First-principles data

Calculations on a complex of a Si dopant on an In site and a vacancy on the P sublattice in zinc-blende InP (F-43m) (charge 0, Cs symmetry, local vibrational mode: the 3rd highest of 6) with r2SCAN meta-GGA (remark: may lie within the host's longitudinal optical band) yield a harm. freq. of 349 cm⁻¹, a harmonic vibrational frequency (64-site supercell, single k-point) of 348 cm⁻¹ and a harmonic frequency with the defect's ²⁸Si replaced by ³⁰Si of 346 cm⁻¹. Calculations on a Zn atom (bonded to 2 C, and to O of the surface) of intact adsorbed ZnEt2 on am-InGaZnO4 with a surface OH concentration of 6.9 per nm² (adsorption density 0.43 nm⁻²) with PBEsol ΔSCF on r2SCAN+rVV10 geometries (remark: its lab check passed, but had no case like this; one small patch, and a learned potential made the glass; the surface is metastable, as it has a lower form) yield a Zn 2p3/2 binding energy shift relative to the substrate peak of 0.58 eV. Calculations on the second intermediate in the aqueous cleavage of the Si-O bond of SiF3-OHf(OH)3 (a cluster model of a silicate of Hf) by F⁻ (3 further explicit waters, etchant at 1 mol/L, associative path; at this point: adduct) with ωB97M-V/SMD//B3LYP-D4 yield a Wiberg bond index of the Si–O bond to the leaving group of 0.68, a net atomic charge of the silicon centre from intrinsic atomic orbitals of 2.05 e and a net atomic charge of the leaving O from IAO population analysis of -0.86 e. Calculations on an O atom (bonded to 3 In and 1 Zn; 3.29 Å from the defect) at an O vacancy (charge 0; the missing O was bonded to 3 In; nearest metals In at 1.8 Å, In at 1.9 Å, In at 2.2 Å, Zn at 3.4 Å and Zn at 3.5 Å) in amorphous indium-zinc oxide (5:1 In:Zn) with HSE06 on r2SCAN geometries (remark: such values missed their lab check; a learned potential made the glass; it may ionize in a larger cell; includes a lasting rearrangement of the glass) yield a C_Q(¹⁷O) of -3.18 MHz. With r2SCAN molecular dynamics, we obtain for the recoil ejection of Si from the surface of hydrogen-terminated Si0.5Ge0.5 (100) in the 2×1 reconstruction with singly capped dimer atoms (kick along the outward normal to the Si atom, which has 3 Si-Ge and 1 Si-Si bonds to the surface and lies 2.69 Å below the highest atom, 1.22 nm² cell at 0 K, one trajectory after a recoil of 11.6 eV) an upward displacement of the Si atom at 56.05 fs of 3.55 Å, an upward displacement of the Si atom at 68.57 fs of 4.07 Å, an upward displacement of the Si atom at 81.77 fs of 4.53 Å, an upward displacement of the Si atom at 99.37 fs of 5.05 Å, an upward displacement of the Si atom at 119.17 fs of 5.52 Å and an upward displacement of the Si atom at 145.57 fs of 6.03 Å. Calculations on the insertion reaction SiH(CH3)3 + SiF2 → CH3SiH(CH3)SiF2CH3 in the gas phase with transition-state theory with Eckart tunneling on PW6B95-D3(BJ)//ωB97X-D3(BJ) (remark: the same calculation in ωB97M-V missed its lab check on rates; may be far slower at low pressure) yield a log10 k at 100 °C (high-pressure limit, k in cm³ molecule⁻¹ s⁻¹) of -31.7, a log10 k at 200 °C (high-pressure limit, k in cm³ molecule⁻¹ s⁻¹) of -28.1, a log10 k at 300 °C (high-pressure limit, k in cm³ molecule⁻¹ s⁻¹) of -25.8 and a log10 k at 400 °C (high-pressure limit, k in cm³ molecule⁻¹ s⁻¹) of -24.1. Calculations on substitutional H replacing one Ti atom at a depth of 2.2 Å beneath the TiN(100) surface (H at the vacancy edge, cost of creating the vacancy included) with r2SCAN+rVV10 on rescaled rev-vdW-DF2 geometries (remark: the same calculation in rev-vdW-DF2 missed its lab check on pure metals; reference state: run without spin, though it may be magnetic) yield an energy of segregation from the corresponding site 4.2 Å deep to this site (negative if favorable) of -0.57 eV. With r2SCAN on HSE06 geometries, we obtain for Ge on Al's site next to O on N's site in wurtzite AlN (P63mc) (charge -1, spin 1/2, about C1 symmetry, nucleus: Al with 4 N at 1.87 to 1.90 Å, 5.04 Å from the atom with the most spin) (remark: this charge is never the stable one; the isotropic part lacks core polarization) an isotropic ²⁷Al HFCC of 18.1 MHz and a ²⁷Al anisotropic hyperfine constant b (A∥ = a + 2b) of 1.13 MHz. With DD-RSH-CAM, we obtain for a Mg dopant on an In site in ordered In0.5Al0.5P (P-4m2) (remark: this charge state isn't settled) a closest magnesium–phosphorus distance, charge state 0 of 2.48 Å, a displacement of Mg from the lattice site in charge state 0 of 0.06 Å, a closest magnesium–phosphorus distance, charge state -1 of 2.50 Å and a displacement of Mg from the lattice site in charge state -1 of 0.01 Å. With HSE06 on r2SCAN geometries, we obtain for an In atom (bonded to 6 O; 3.76 Å from the defect) at an O vacancy holding two H (charge 0; as two H on metals; the missing O was bonded to 2 In, 1 Ga and 1 Zn; nearest metals In at 2.0 Å, In at 2.2 Å, Ga at 2.3 Å, Zn at 2.8 Å and Ga at 3.3 Å) in a-InGaZnO (In:Ga:Zn = 3:1:2) (remark: such values missed their lab check, which had only other elements; a learned potential made the glass; includes a lasting rearrangement of the glass) a nuclear quadrupole interaction constant C_Q(¹¹⁵In) of -316 MHz. Calculations on missing O atom near the interface of an Al2SiO5 film on GaN(0001) (5.0 Å into the amorphous Al2SiO5 from interface 1, the Ga face, (0001), of GaN against Al2SiO5, at a site bonded to 2 Al + 1 Si, Fermi level at the VBM of GaN, against O2 molecules) with HISS (remark: one site in one model; not converged with the cell's size; a lower structure may be missing; not checked against measurements) yield a defect formation energy E_f for q = +2 of -0.20 eV. With HSE06 on r2SCAN geometries, we obtain for Ga-site-doped GaN (P63mc, [Hf]/([Hf]+[Ga]) = 6.25%, N_Hf = 2.7×10²¹ cm⁻³) (periodic dopants in charge state q = 0, undoped lattice parameters from r2SCAN, w/o SOC) (remark: not checked against measurements) a dopant scattering strength for electrons 1.21 eV from the band edge at scattering vector 0.61 Å⁻¹, as rms matrix element times cell volume of 42 eV Å³. Calculations on a V_O filled by one H in amorphous Ga-Zn-O, Ga:Zn = 2:1 (charge -1, with H bonded to Ga at 1.69 Å, Zn at 2.02 Å, Ga at 2.10 Å, and 2.43 Å from the nearest O) with r2SCAN meta-GGA (remark: a learned potential made the glass; this method's wavenumbers just missed their lab check) yield a highest harmonic wavenumber of H of 1392 cm⁻¹ and a QTAIM charge of H of -0.50 e. With r2SCAN+rVV10, we obtain for the etch step (*NH)SiF(CH3)2 + HCl(g) → *NH2 + SiClF(CH3)2(g) (HCl breaking the last Si-N back bond) on α-cristobalite SiO2 cut along the (101) plane and hydroxylated to 4.9 Q³ Si–OH groups per nm² (simulation box with 1.63 nm² in-plane area) (remark: this method missed its lab check on barriers; a higher saddle may lie on the way; the saddle covers only a later part of the step) an E_act (adsorbed reactants → TS) of 0.74 eV and a barrier height relative to the separated reactants of 0.10 eV. With PBEsol on HSE06 geometries, we obtain for F on O's site next to F on O's site in cubic Y2O3 (Ia-3) (charge +1, spin 1/2, about C1 symmetry) (remark: this charge is never the stable one) a net spin magnetization summed over all F sites of 0.17 electrons, a net spin magnetization summed over all O sites of 0.31 electrons and a net spin magnetization summed over all Y sites of 0.52 electrons. With RPBE//rev-vdW-DF2, we obtain for the reaction Al(CH3CH(CH2)CH3)3* → Al(CH3CH(CH2)CH3)2* + CH3CH(CH2)CH3* on Al-terminated RuAl(100) precovered with 1.9 Me-amd per nm² (1.61 nm² cell, Me-amd: N,N'-dimethylacetamidinate) (remark: the barrier may be far too high, as the path may not begin at the reactant's lowest pose; the saddle has no imaginary mode on a rigid slab; the clean surface was searched harder than the layer) a ΔΔE_TS (covered − clean, each vs. gas phase) of 1.59 eV.